Calculated properties

* intermetallic Mg₄Pd₃Au (0001) in No. 166, outermost layer Au, subsurface Mg: DFT-r2SCAN work function φ 4.5 eV
* uranium palladium germanide UPd₂Ge₂ in No. 139, (001) slab, outermost layer a half-occupied layer of U, subsurface Ge: DFT-r2SCAN work function φ 3.1 eV
* ThTe in Pm-3m, (111) surface, ending in Te over Th: r²SCAN+rVV10 work function φ 4.0 eV
* strontium magnesium iron oxide Sr₄MgFe₃O₁₂ in No. 229, (110) slab, outermost layer a half-occupied layer of O, subsurface 2 O and Sr₂Fe₂O₂: DFT-r2SCAN work function φ 6.5 eV
* lanthanum platinum germanide La₂Pt₃Ge in No. 25, (111) slab, outermost layer a half-occupied layer of Pt, subsurface Pt and 2 La: DFT-r2SCAN work function φ 3.4 eV
* CaRu2As2 in I4/mmm, (001) surface, ending in As over 2 Ru: DFT-r2SCAN work function φ 4.8 eV
* barium rhodium silicide BaRh₂Si₉ in No. 15, (001) slab, outermost layer Si, subsurface 2 Si: DFT-r2SCAN work function φ 4.4 eV
* scandium zinc nitride Sc₃ZnN in No. 221, (111) slab, outermost layer a half-occupied layer of N, subsurface Sc₃Zn: DFT-r2SCAN work function φ 4.3 eV
* Co2Ir in Cm, (100) surface, ending in half a plane of Ir over Co: DFT-r2SCAN work function φ 4.5 eV
* intermetallic LaPt₂Sn₂ (001) in No. 11, outermost layer Pt, subsurface 2 Sn: DFT-r2SCAN work function φ 4.9 eV
* strontium-intercalated graphite (SrC₆), (0001) slab, outermost layer Sr, subsurface 6 C: DFT-r2SCAN work function φ 3.0 eV
* Ta3B2 in P4/mbm, (110) surface, ending in half a plane of Ta over B: DFT-r2SCAN work function φ 4.3 eV
* TiCrAl6 in P4/mmm, (100) surface, ending in CrAl3 over TiAl3: DFT-r2SCAN work function φ 4.6 eV
* cubic Laves phase SrRh₂ (100), outermost layer a half-occupied layer of Sr, subsurface 2 Rh: DFT-r2SCAN work function φ 2.9 eV
* intermetallic TmIr₂ (111) in No. 227, outermost layer Ir, subsurface Tm: DFT-r2SCAN work function φ 3.5 eV
* intermetallic Cu₇Ag (101) in No. 123, outermost layer Cu, subsurface Cu, Cu, Cu and Ag: DFT-r2SCAN work function φ 4.4 eV
* lanthanum rhodium silicide LaRh₃Si₂ in No. 191, (101̄0) slab, outermost layer LaRh, subsurface Si: DFT-r2SCAN work function φ 3.6 eV
* Sc2AsS in R-3m, (10-11) surface, ending in S over Sc: DFT-r2SCAN work function φ 4.5 eV
* rutile VO₂ (110), outermost layer O, subsurface V₂O₂: DFT-r2SCAN work function φ 5.8 eV [experiment: VO2 (P21/c): work function = 4.81 eV]
* intermetallic LaMgZn₂ (100) in No. 225, outermost layer 2 Zn, subsurface LaMg: DFT-r2SCAN work function φ 4.0 eV
* yttrium platinum germanide YPtGe in No. 62, (101) slab, outermost layer Y₂PtGe, subsurface Pt: DFT-r2SCAN work function φ 3.1 eV
* strontium rhodium oxide SrRh₂O₄ in No. 59, (011) slab, outermost layer a half-occupied layer of Rh, subsurface 2 O and Sr: DFT-r2SCAN work function φ 4.4 eV
* half-Heusler ErAuSn (311), outermost layer a half-occupied layer of Au, subsurface Sn: DFT-r2SCAN work function φ 4.1 eV
* intermetallic YPdPt₂ (001) in No. 123, outermost layer 2 Pt, subsurface YPd: DFT-r2SCAN work function φ 5.3 eV
* LuB₂C₂ (001) in No. 127, outermost layer a half-occupied layer of Lu, subsurface B₂C₂: DFT-r2SCAN work function φ 3.6 eV
* CuHg₂BSe₄ (110) in No. 82, outermost layer Se, subsurface CuHg: DFT-r2SCAN work function φ 5.2 eV
* tin selenide Sn₃Se₄ in No. 166, (011̄8) slab, outermost layer a half-occupied layer of SnSe₂, subsurface Se: r²SCAN+rVV10 work function φ 4.8 eV
* Sc₃SiSe₂ (131) in No. 15, outermost layer Sc₃SiSe₂, subsurface Sc₃SiSe₂: DFT-r2SCAN work function φ 3.5 eV
* palladium uranium sulfide PdU₂S₄ in No. 43, (011) slab, outermost layer S, subsurface Pd: DFT-r2SCAN work function φ 5.0 eV
* intermetallic MoZn₆ (100) in No. 225, outermost layer MoZn₂, subsurface 4 Zn: DFT-r2SCAN work function φ 4.2 eV
* copper tin sulfide Cu₅Sn₂S₇ in No. 5, (001) slab, outermost layer a half-occupied layer of Cu, subsurface S: DFT-r2SCAN work function φ 5.6 eV
* ZrMnRh2 in P4/mmm, (001) surface, ending in ZrMn over 2 Rh: DFT-r2SCAN work function φ 3.7 eV